Simulation summary

Mg3Si2O5(OH)4 (space group P63cm) | HSE06 | calculated least direct gap: 6.28 eV
ZrCu$_{2}$Br$_{6}$ (space group P$\bar{3}$, No. 147) | an independent-particle absorption spectrum (r2SCAN+rVV10, shifted to HSE06's gap) | birefringence at 589 nm: 0.339 | refractive index at 589 nm: 2.43 | calculated height of the onset of absorption above the band gap: 0.22 eV